* BaIr2Ga2 (Fddd): r²SCAN mean Bader effective charge Q_B of Ba 1.34 e, mean Bader effective charge Q_B of Ir -1.08 e, mean Bader effective charge Q_B of Ga 0.41 e
* Ca2NiSn8 (P4/mmm): r²SCAN mean Bader effective charge Q_B of Ca 1.33 e, mean Bader effective charge Q_B of Ni -0.35 e, mean Bader effective charge Q_B of Sn -0.29 e
* CaCu5Ga2 (Immm): r²SCAN mean Bader effective charge Q_B of Ca 1.39 e, mean Bader effective charge Q_B of Cu -0.24 e, mean Bader effective charge Q_B of Ga -0.10 e
* V6PtGa (Amm2): r²SCAN mean Bader effective charge Q_B of V 0.52 e, mean Bader effective charge Q_B of Pt -2.13 e, mean Bader effective charge Q_B of Ga -0.96 e
* K3CaMn2Cl9 (P-3m1): r2SCAN+U+rVV10 mean Bader effective charge Q_B of K 0.90 e, mean Bader effective charge Q_B of Ca 1.57 e, mean Bader effective charge Q_B of Mn 1.47 e, mean Bader effective charge Q_B of Cl -0.80 e
* LaMgGeF (P4/nmm): r²SCAN mean Bader effective charge Q_B of La 1.87 e, mean Bader effective charge Q_B of Mg 1.51 e, mean Bader effective charge Q_B of Ge -2.52 e, mean Bader effective charge Q_B of F -0.85 e
* MnUI6 (P-31m): r2SCAN+U+rVV10 mean Bader effective charge Q_B of Mn 1.18 e, mean Bader effective charge Q_B of U 1.96 e, mean Bader effective charge Q_B of I -0.52 e
* SrMg3Pt2 (C2/m): r²SCAN mean Bader effective charge Q_B of Sr 1.40 e, mean Bader effective charge Q_B of Mg 1.46 e, mean Bader effective charge Q_B of Pt -2.89 e
* BaPtSn4 (Cmcm): r²SCAN mean Bader effective charge Q_B of Ba 1.20 e, mean Bader effective charge Q_B of Pt -1.31 e, mean Bader effective charge Q_B of Sn 0.03 e
* Y4MgRu3 (P4/mmm): r²SCAN mean Bader effective charge Q_B of Y 1.42 e, mean Bader effective charge Q_B of Mg 0.87 e, mean Bader effective charge Q_B of Ru -2.18 e
* In6SnBi (P4/mmm): r²SCAN mean Bader effective charge Q_B of In 0.08 e, mean Bader effective charge Q_B of Sn -0.18 e, mean Bader effective charge Q_B of Bi -0.29 e
* CaBiF5 (P2_1/c): r²SCAN mean Bader effective charge Q_B of Ca 1.71 e, mean Bader effective charge Q_B of Bi 2.26 e, mean Bader effective charge Q_B of F -0.79 e
* TiW (Cmmm): r²SCAN mean Bader effective charge Q_B of Ti 1.02 e, mean Bader effective charge Q_B of W -1.02 e
* PdRuO4 (Cmmm): r²SCAN mean Bader effective charge Q_B of Pd 1.54 e, mean Bader effective charge Q_B of Ru 1.98 e, mean Bader effective charge Q_B of O -0.88 e
* Hf6AuAl2 (P-62m): r²SCAN mean Bader effective charge Q_B of Hf 0.79 e, mean Bader effective charge Q_B of Au -2.27 e, mean Bader effective charge Q_B of Al -1.24 e
* AlSe (P-6m2): r2SCAN+rVV10 mean Bader effective charge Q_B of Se -1.49 e